First-principles data

With MACE-MPA-0 (machine-learned potential), we obtain for PdNi2Si4 (R-3m) an isotropic shear modulus μ (Hill approximation) of 57.06 GPa, a Hill-averaged Young's modulus of 152.8 GPa, an elastic modulus C11 of 214.2 GPa, an elastic modulus C12 of 141.8 GPa, an elastic modulus C13 of 102.8 GPa and an elastic modulus C33 of 300.4 GPa.